Simulation summary

PBEsol run on Au₃Sn₂Bi (P2₁/m), (010) surface plane, 4.2 Å thick film finished: work function = 4.26 eV
r2SCAN run on ramsdellite TiO2 (Pnma), (100) surface, 14.1 Å film finished: calculated smallest direct gap = 3.248 eV; vs measured: bulk TiO2 (anatase, I41/amd): smallest direct gap 3.5 eV
PBEsol run on La₄Zn₂In (R3̄m) (remark: without LO-TO splitting) finished: highest zone-center phonon frequency = 143 cm-1
r2SCAN run on MgO (magnesium oxide), Ga dopant on a Mg site (Ga_Mg), substitution level 1/16 finished: net spin moment of the cell = 0.968 μB, largest spin moment on one atom = 0.400 μB
r2SCAN run on CaTiNbIr₂ (I4̄m2) finished: lattice constant a = 4.361 Å, lattice constant c = 10.53 Å
HSE06 run on PbS (lead sulfide) (P2₁/m), Al dopant on a Pb site (Al_Pb) (6-fold site), substitution level 1/16 finished: calculated widest gap near the Fermi level = 1.367 eV, calculated gap between filled and empty levels = 0.000 eV; vs measured: undoped PbS (phase not stated): band gap 0.41 eV (direct, bulk)
SevenNet-l3i5 (machine-learned potential) run on CaPtPdGa₅ (Imm2), (010) surface plane, 11.0 Å thick film finished: surface energy = 0.67 J/m2
r2SCAN+SOC run on Sc₃Ru₂Al (P4/mmm), (110) surface plane, 9.1 Å thick film finished: work function = 4.00 eV